Simulation summary

Q: What does rev-vdW-DF2 give for an ordered monolayer of the sulfonic acid C18H38O3S (R-SO3H → RSO3* + ½ H2, R = octadecyl) on pristine (111) facet of Ir (packing density 3.93 molecules/nm², 1 per supercell) (remark: this kind of calculation missed its lab check; such tilts were far too large)?
A: The chain tilt with respect to the substrate normal is 46 deg.